According to DFT-PBEsol, Li4Cu [I4/mmm] has an electronic DOS in a window of about ±0.2 eV centered on the Fermi energy of 0.414 states/eV per atom. According to hybrid DFT (HSE06), Ag₃Hg₂ [C2/m, no. 12] has an electronic DOS in a window of about ±0.2 eV centered on the Fermi energy of 0.229 states/eV per atom. At the WC+SOC level, AlRh₂Ta [P4/mmm, no. 123] (on the lattice of WRh2Al) shows an electronic DOS in a window of about ±0.2 eV centered on the Fermi energy of 0.473 states/eV per atom and an average band velocity magnitude at E_F of 6.280 10⁵ m/s. According to DFT (LDA), Au2PdSn [R3m] has an electronic DOS in a window of about ±0.2 eV centered on the Fermi energy of 0.424 states/eV per atom and an average band velocity magnitude at E_F of 7.861 10⁵ m/s. According to BEEF-vdW, LiPt₄Cd₃ [I4/mmm, no. 139] has an electronic DOS in a window of about ±0.2 eV centered on the Fermi energy of 0.335 states/eV per atom. According to HSEsol, In₂CuAg [Amm2, no. 38] (remark: doubtful: the k-mesh, or the interpolation on it, may be too coarse) has an electronic DOS in a window of about ±0.2 eV centered on the Fermi energy of 0.293 states/eV per atom and an average band velocity magnitude at E_F of 11.63 10⁵ m/s. At the hybrid DFT (HSE06) level, Y4P3Se [I4/mmm] shows an electronic DOS in a window of about ±0.2 eV centered on the Fermi energy of 0.181 states/eV per atom. At the OFR2 level, CuRhMg₄ [I422, no. 97] (+4.5% shear strain between [110] and [001]) shows an electronic DOS in a window of about ±0.2 eV centered on the Fermi energy of 0.254 states/eV per atom.